Calculated properties

1. tetragonal BaSrNb<sub>2</sub>O<sub>6</sub> (P4/mmm, tetragonal): r2SCAN (remark: doubtful) mean density of states in a window of roughly ±0.2 eV centred on E<sub>F</sub> 0.255 states/eV per atom
2. trigonal PbGe<sub>2</sub>C (P3m1, trigonal), P = 2 GPa: rev-vdW-DF2 mean density of states in a window of roughly ±0.2 eV centred on E<sub>F</sub> 0.469 states/eV per atom, mean carrier speed at the Fermi energy 7.079 10⁵ m/s
3. delta′-NbN (P63/mmc), -3% biaxial strain in the (10-10) plane: PBEsol mean density of states in a window of roughly ±0.2 eV centred on E<sub>F</sub> 0.206 states/eV per atom, mean carrier speed at the Fermi energy 5.276 10⁵ m/s, E<sub>strained</sub> − E<sub>unstrained</sub> 43.96 meV per atom, direction-averaged in-plane stress σ<sub>ip</sub> (positive for tension) -22.65 GPa
4. Ru3Co2Ni (P-3m1), on the lattice of Fe3Co2Ni: revPBE mean density of states in a window of roughly ±0.2 eV centred on E<sub>F</sub> 1.266 states/eV per atom, spin polarisation in the vicinity of the Fermi level -35.29 %, maximum site-projected spin moment 1.195 μB
5. cubic PdPt<sub>3</sub> (Pm-3m, cubic), +2.4% shear deformation between [110] and [001]: PBE mean density of states in a window of roughly ±0.2 eV centred on E<sub>F</sub> 1.865 states/eV per atom, E<sub>strained</sub> − E<sub>unstrained</sub> 1.931 meV per atom, τ<sub>shear</sub> 1.755 GPa
6. orthorhombic SnMoO<sub>5</sub> (Amm2, orthorhombic), P = 15 GPa: PBE (remark: doubtful) mean density of states in a window of roughly ±0.2 eV centred on E<sub>F</sub> 0.139 states/eV per atom
7. monoclinic TiVGeSi<sub>3</sub> (C2, monoclinic): LDA mean density of states in a window of roughly ±0.2 eV centred on E<sub>F</sub> 0.354 states/eV per atom
8. tetragonal Mn<sub>2</sub>FeNi (P4/mmm, tetragonal): rSCAN mean density of states in a window of roughly ±0.2 eV centred on E<sub>F</sub> 0.583 states/eV per atom, mean carrier speed at the Fermi energy 3.813 10⁵ m/s, spin polarisation in the vicinity of the Fermi level -62.67 %, maximum site-projected spin moment 3.429 μB
9. orthorhombic SrPtZn (Ima2, orthorhombic), (001) in-plane biaxial strain of +1.6%, no out-of-plane cell relaxation: PBE mean density of states in a window of roughly ±0.2 eV centred on E<sub>F</sub> 0.424 states/eV per atom, E<sub>strained</sub> − E<sub>unstrained</sub> 4.161 meV per atom, direction-averaged in-plane stress σ<sub>ip</sub> (positive for tension) 2.113 GPa
10. tetragonal CuSnO<sub>2</sub> (P4mm, tetragonal): LDA (remark: doubtful) mean density of states in a window of roughly ±0.2 eV centred on E<sub>F</sub> 0.410 states/eV per atom, mean carrier speed at the Fermi energy 3.451 10⁵ m/s
11. trigonal PbSiGe<sub>2</sub> (P3m1, trigonal): PBE mean density of states in a window of roughly ±0.2 eV centred on E<sub>F</sub> 0.151 states/eV per atom
12. orthorhombic AgCu<sub>5</sub>Sn<sub>2</sub> (Pmm2, orthorhombic), ε<sub>biax</sub> = -1.6% in the (001) plane: PBEsol mean density of states in a window of roughly ±0.2 eV centred on E<sub>F</sub> 0.273 states/eV per atom, direction-averaged in-plane stress σ<sub>ip</sub> (positive for tension) -1.701 GPa
13. hexagonal MgZn (P-6m2, hexagonal), ε<sub>biax</sub> = +1.5% in the (0001) plane: PBE+D4 mean density of states in a window of roughly ±0.2 eV centred on E<sub>F</sub> 0.317 states/eV per atom, mean carrier speed at the Fermi energy 11.06 10⁵ m/s, E<sub>strained</sub> − E<sub>unstrained</sub> 1.744 meV per atom, direction-averaged in-plane stress σ<sub>ip</sub> (positive for tension) 1.151 GPa
14. NiAs-type NiSe: rev-vdW-DF2 mean density of states in a window of roughly ±0.2 eV centred on E<sub>F</sub> 0.644 states/eV per atom, mean carrier speed at the Fermi energy 4.101 10⁵ m/s, relative total energy (R3m phase taken as zero) 40.44 meV per atom
15. tetragonal TaWC<sub>2</sub> (P4/mmm, tetragonal), ε<sub>biax</sub> = +3.6% in the (100) plane: rev-vdW-DF2 mean density of states in a window of roughly ±0.2 eV centred on E<sub>F</sub> 0.454 states/eV per atom, mean carrier speed at the Fermi energy 7.311 10⁵ m/s
16. orthorhombic HfTiN (Pmn2<sub>1</sub>, orthorhombic): RPBE mean density of states in a window of roughly ±0.2 eV centred on E<sub>F</sub> 0.464 states/eV per atom
17. rhombohedral Rh<sub>3</sub>Cu<sub>3</sub>Sn<sub>2</sub> (R-3m, rhombohedral): PBE mean density of states in a window of roughly ±0.2 eV centred on E<sub>F</sub> 0.646 states/eV per atom
18. Co4GeTi (P-6m2), at 20 GPa: PBE mean density of states in a window of roughly ±0.2 eV centred on E<sub>F</sub> 0.923 states/eV per atom
19. monoclinic CuCo<sub>2</sub>BiO<sub>4</sub> (C2/m, monoclinic), P = 15 GPa: PBEsol (remark: doubtful) mean density of states in a window of roughly ±0.2 eV centred on E<sub>F</sub> 0.312 states/eV per atom
20. Heusler LiAg<sub>2</sub>In: PBE mean density of states in a window of roughly ±0.2 eV centred on E<sub>F</sub> 0.285 states/eV per atom, mean carrier speed at the Fermi energy 12.24 10⁵ m/s
21. L12 Ag3Au (Pm-3m): LDA mean density of states in a window of roughly ±0.2 eV centred on E<sub>F</sub> 0.296 states/eV per atom
22. Sc2PBr3 (P4/mmm): PBE mean density of states in a window of roughly ±0.2 eV centred on E<sub>F</sub> 0.363 states/eV per atom, Hill-averaged shear modulus G<sub>H</sub> 31.76 GPa, Young's modulus (Voigt–Reuss–Hill average) 79.70 GPa, c<sub>11</sub> 120.3 GPa, c<sub>12</sub> 25.36 GPa, c<sub>13</sub> 10.13 GPa
23. tetragonal Mn<sub>5</sub>Co<sub>3</sub>Pt<sub>2</sub> (P4/mmm, tetragonal): PBE mean density of states in a window of roughly ±0.2 eV centred on E<sub>F</sub> 0.819 states/eV per atom, spin polarisation in the vicinity of the Fermi level 60.19 %, maximum site-projected spin moment 3.633 μB
24. tetragonal Fe<sub>3</sub>MnPtNi (P4mm, tetragonal), ε<sub>biax</sub> = -2.25% in the (001) plane: PBEsol (remark: doubtful) mean density of states in a window of roughly ±0.2 eV centred on E<sub>F</sub> 0.880 states/eV per atom, spin polarisation in the vicinity of the Fermi level 2.73 %, maximum site-projected spin moment 2.578 μB, E<sub>strained</sub> − E<sub>unstrained</sub> 15.03 meV per atom, direction-averaged in-plane stress σ<sub>ip</sub> (positive for tension) -9.448 GPa
25. tetragonal GeBiGaS<sub>4</sub> (I-4m2, tetragonal): r2SCAN (remark: doubtful) mean density of states in a window of roughly ±0.2 eV centred on E<sub>F</sub> 0.062 states/eV per atom
26. orthorhombic BaSrNbZrO<sub>6</sub> (Pmmm, orthorhombic), with the lattice vectors of BaSrNbTiO<sub>6</sub>: LAK mean density of states in a window of roughly ±0.2 eV centred on E<sub>F</sub> 0.231 states/eV per atom
27. cubic AuZn<sub>2</sub> (Fm-3m, cubic), with the lattice vectors of AuAl<sub>2</sub>: PBEsol mean density of states in a window of roughly ±0.2 eV centred on E<sub>F</sub> 0.358 states/eV per atom, mean carrier speed at the Fermi energy 11.40 10⁵ m/s, c<sub>11</sub> 90.64 GPa, c<sub>12</sub> 92.31 GPa, c<sub>44</sub> -0.15 GPa
28. orthorhombic NiCu<sub>3</sub>Al<sub>4</sub> (Pmmm, orthorhombic): TPSS (remark: doubtful: the k-mesh, or the interpolation on it, may be too coarse) mean density of states in a window of roughly ±0.2 eV centred on E<sub>F</sub> 0.209 states/eV per atom
29. Ni4AgAuSn2 (P4/mmm), +1.5% biaxial strain in the (001) plane, other dimensions held: PBE mean density of states in a window of roughly ±0.2 eV centred on E<sub>F</sub> 0.586 states/eV per atom, E<sub>strained</sub> − E<sub>unstrained</sub> 5.510 meV per atom, direction-averaged in-plane stress σ<sub>ip</sub> (positive for tension) 3.894 GPa
30. trigonal CoPt<sub>2</sub>Ni<sub>2</sub>Si<sub>4</sub> (P3m1, trigonal): rSCAN mean density of states in a window of roughly ±0.2 eV centred on E<sub>F</sub> 0.457 states/eV per atom
31. trigonal WMoSi<sub>2</sub>C<sub>4</sub> (P3m1, trigonal), ε<sub>biax</sub> = -0.5% in the (0001) plane: LDA mean density of states in a window of roughly ±0.2 eV centred on E<sub>F</sub> 0.396 states/eV per atom
32. hexagonal TaWS<sub>4</sub> (P-6m2, hexagonal), ε<sub>biax</sub> = -1% in the (0001) plane: r2SCAN mean density of states in a window of roughly ±0.2 eV centred on E<sub>F</sub> 0.370 states/eV per atom